First-principles data

## zinc blende carborundum, platinum atom occupying a silicon lattice site, 3C polytype, charge +1, spin 1/2, about C1 symmetry, nucleus: Si with 4 C at 1.88 to 1.90 Å, 3.15 Å from the atom with the most spin
HSE06 results
remark: the isotropic part lacks core polarization
²⁹Si principal hyperfine coupling constant (smallest in magnitude): -14.8 MHz
intermediate-magnitude principal value of the ²⁹Si hyperfine tensor: -15.0 MHz
²⁹Si HF tensor principal value A_ii (largest in magnitude): -19.4 MHz

## β-Si3N4 in P63/m, B on Si's site next to Hf on Si's site, charge 0, spin 1/2, about Cs symmetry, nucleus: Si with 4 N at 1.69 to 1.76 Å, 1.76 Å from the atom with the most spin
HSE06 results
remark: the isotropic part lacks core polarization
²⁹Si principal hyperfine coupling constant (smallest in magnitude): 23.2 MHz
intermediate-magnitude principal value of the ²⁹Si hyperfine tensor: 23.6 MHz
²⁹Si HF tensor principal value A_ii (largest in magnitude): 24.6 MHz

## elemental silicon-I, silver–hydrogen complex (Ag_{Si}–H_{i}), charge 0, spin 1, about C3v symmetry, nucleus: Si with 4 Si at 2.35 to 2.36 Å, 5.8 Å from the atom with the most spin, mean of 6 alike
HSE06 results
remark: not fully relaxed; the isotropic part lacks core polarization
²⁹Si principal hyperfine coupling constant (smallest in magnitude): -2.90 MHz
intermediate-magnitude principal value of the ²⁹Si hyperfine tensor: -3.02 MHz
²⁹Si HF tensor principal value A_ii (largest in magnitude): -6.00 MHz

## quartz (silicon dioxide) in P3_221, aluminum–tin complex (Al_{Si}–Sn_{Si}), charge 0, spin 1/2, about C1 symmetry, nucleus: Si with 4 O at 1.59 to 1.62 Å, 3.34 Å from the atom with the most spin
HSE06 results
remark: HSE06, which gave the structure, may spread the hole too far; the isotropic part lacks core polarization
²⁹Si principal hyperfine coupling constant (smallest in magnitude): 0.62 MHz
intermediate-magnitude principal value of the ²⁹Si hyperfine tensor: 1.71 MHz
²⁹Si HF tensor principal value A_ii (largest in magnitude): 1.82 MHz

## m-zirconium oxide, carbon–silicon complex (C_{O}–Si_{Zr}), charge -1, spin 1/2, on the O site with 4 Zr at a mean 2.21 Å, about C1 symmetry, nucleus: Si with 3 O at 1.66 to 1.73 Å and 1 C at 1.86 Å, part of the defect, 1.86 Å from the atom with the most spin
HSE06 results
remark: this charge is never the stable one; the isotropic part lacks core polarization
²⁹Si principal hyperfine coupling constant (smallest in magnitude): 42.2 MHz
intermediate-magnitude principal value of the ²⁹Si hyperfine tensor: 45.3 MHz
²⁹Si HF tensor principal value A_ii (largest in magnitude): 47.5 MHz

## hafnium zirconate (HfZrO4) in Pc, nitrogen–silicon complex (N_{O}–Si_{Hf}), polar orthorhombic phase, Hf and Zr in alternate (001) planes, charge 0, spin 1/2, on the O site with 2 Hf and 1 Zr at a mean 2.11 Å, about C1 symmetry, nucleus: Si with 4 O at 1.68 to 1.98 Å and 1 N at 1.83 Å, part of the defect, 1.83 Å from the atom with the most spin
HSE06 results
remark: this charge is never the stable one; the isotropic part lacks core polarization
²⁹Si principal hyperfine coupling constant (smallest in magnitude): 39.5 MHz
intermediate-magnitude principal value of the ²⁹Si hyperfine tensor: 41.0 MHz
²⁹Si HF tensor principal value A_ii (largest in magnitude): 42.8 MHz